With DFT-PBEsol, we obtain for the (100) surface of tetragonal ordered Sn₀.₅Ge₀.₅O₂ [I4̄m2, No. 119] (slab thickness = 7.8 Å) a surface energy of 0.84 J/m2.
Calculations on the (100) surface of NbAs2 [C2/m] (16.3 Å film) with DFT-PBEsol yield a surface energy of 1.67 J/m2.
Calculations on the (110) surface of orthorhombic Ta₂O₅ [Cmmm, No. 65] (slab thickness = 11.0 Å) with DFT-PBE (remark: doubtful: it includes the strain energy of another functional's geometry) yield a surface energy of 0.49 J/m2.
With DFT (LDA), we obtain for the (010) surface of orthorhombic HfSnO₄ [Cmmm, No. 65] (slab thickness = 13.6 Å) (remark: doubtful: it includes the strain energy of another functional's geometry) a surface energy of 1.45 J/m2.
With MACE-MPA-0 (machine-learned potential), we obtain for the (100) surface of orthorhombic ZrO₂ [Pca2₁, No. 29] (slab thickness = 13.3 Å) (remark: doubtful) a surface energy of 0.98 J/m2. As measured, ZrO2 (monoclinic, P21/c) has a mean surface energy of 3.4 J/m² (surface enthalpy, anhydrous surface, averaged over facets, calorimetry on nanoparticles).
With DFT-PBE, we obtain for the (100) surface of monoclinic GaAlO₃ (slab thickness = 5.8 Å) (remark: doubtful: it includes the strain energy of another functional's geometry) a surface energy of 0.56 J/m2.
Calculations on the (110) surface of tetragonal ordered Hf₀.₅Zr₀.₅N [P4/mmm, No. 123] (slab thickness = 4.6 Å) with DFT-PBE yield a surface energy of 1.46 J/m2.
Calculations on the (110) surface of tetragonal SrHfZn₂ [P4/mmm, No. 123] (slab thickness = 4.9 Å) with DFT-PBE yield a surface energy of 0.80 J/m2.
With DFT-PBEsol, we obtain for the (111) surface of cubic RhAl₃ [Pm3̄m, No. 221] (slab thickness = 13.3 Å) a surface energy of 0.77 J/m2.
Calculations on the (101) surface of ThCr2Si2-type BaNi₂As₂ (slab thickness = 11.6 Å) with DFT-PBE (remark: doubtful: it includes the strain energy of another functional's geometry) yield a surface energy of 0.57 J/m2.
With WC, we obtain for the (112̄0) surface of rhombohedral ordered PbS₀.₅Te₀.₅ [R3̄m, No. 166] (slab thickness = 6.5 Å) (remark: doubtful: it includes the strain energy of another functional's geometry) a surface energy of 0.55 J/m2.
With MACE-MPA-0 (machine-learned potential), we obtain for the (11-20) surface of CoPd [R-3m] (5.3 Å film) a surface energy of 1.67 J/m2.
Calculations on the (0001) surface of HfNi3 [R-3m] (6.3 Å film) with DFT-r2SCAN yield a surface energy of 2.40 J/m2.
Calculations on the (010) surface of marcasite-type RuSb₂ [Pnnm, No. 58] (slab thickness = 13.3 Å) with PET-MAD-S 1.6 (machine-learned potential) yield a surface energy of 1.26 J/m2.
Calculations on the (101̄0) surface of trigonal CsInI₂ [P3̄m1, No. 164] (slab thickness = 13.4 Å) with DFT-PBEsol (remark: doubtful: it includes the strain energy of another functional's geometry) yield a surface energy of 0.08 J/m2.
With DFT-PBEsol, we obtain for the (112̄0) surface of rhombohedral NiSnSb₂ [R3m, No. 160] (slab thickness = 8.4 Å) a surface energy of 0.12 J/m2.
Calculations on the (112̄0) surface of rhombohedral Ba₂N [R3̄m, No. 166] (slab thickness = 7.9 Å) with DFT-PBEsol yield a surface energy of 0.25 J/m2.
Calculations on the (110) surface of orthorhombic ZrGeSi [F222, No. 22] (slab thickness = 8.9 Å) with DFT-PBEsol yield a surface energy of 2.08 J/m2.
Calculations on the (110) surface of PtInGa [F-43m] (11.1 Å film) with PET-OMat-S (machine-learned potential) yield a surface energy of 0.69 J/m2.
With DFT-PBE, we obtain for the (001) surface of orthorhombic PtSi [Pnma] (5.9 Å film) (remark: doubtful: it includes the strain energy of another functional's geometry) a surface energy of 1.58 J/m2.
With DFT-PBEsol, we obtain for the (001) surface of orthorhombic Al₂SiO₅ [Cmcm, No. 63] (slab thickness = 9.1 Å) a surface energy of 1.32 J/m2.
Calculations on the (001) surface of monoclinic CdSe₂O₅ [C2/c, No. 15] (slab thickness = 5.2 Å) with DFT-PBEsol yield a surface energy of 0.21 J/m2.
With DFT-r2SCAN, we obtain for the (101̄0) surface of layered hexagonal AlN (slab thickness = 8.6 Å) a surface energy of 2.08 J/m2.
Calculations on the (100) surface of orthorhombic Ga₃Al₂AsSb₄ [Imm2, No. 44] (slab thickness = 8.6 Å) with DFT-PBE (remark: doubtful: it includes the strain energy of another functional's geometry) yield a surface energy of 0.48 J/m2.
With PET-OMAD-S (machine-learned potential), we obtain for the (100) surface of tetragonal In₂AlSb₃ [I4̄m2, No. 119] (slab thickness = 4.6 Å) a surface energy of 0.43 J/m2.
With PET-OMat-S (machine-learned potential), we obtain for the (001) surface of NiB [Cmcm] (7.4 Å film) a surface energy of 2.43 J/m2.
Calculations on the (111) surface of vacancy-ordered double perovskite Rb₂TiCl₆ [Fm3̄m, No. 225] (slab thickness = 11.8 Å) with PET-OMat-S (machine-learned potential) yield a surface energy of 0.04 J/m2.
With DFT (LDA), we obtain for the (001) surface of NiS [Fm-3m] (14.0 Å film) (remark: doubtful: it includes the strain energy of another functional's geometry) a surface energy of 0.64 J/m2.
Calculations on the (112̄0) surface of hexagonal MoN [P6₃/mmc, No. 194] (slab thickness = 7.0 Å) with DFT-PBE (remark: doubtful: it includes the strain energy of another functional's geometry) yield a surface energy of 2.39 J/m2.
Calculations on the (010) surface of monoclinic Cd₂Hg₃Se₂Te₃ [Cm, No. 8] (slab thickness = 4.6 Å) with DFT-PBE yield a surface energy of 0.11 J/m2.
With PET-MAD-S 1.6+D3(BJ) (machine-learned potential), we obtain for the (010) surface of monoclinic ordered CdS₀.₇₅Se₀.₂₅ [Cm, No. 8] (slab thickness = 10.6 Å) a surface energy of 0.51 J/m2.
With PET-OMat-S (machine-learned potential), we obtain for the (001) surface of Mo [Im-3m] (12.6 Å film) a surface energy of 3.16 J/m2. In experiments on Mo (Im-3m), the mean surface energy is 2.6 J/m².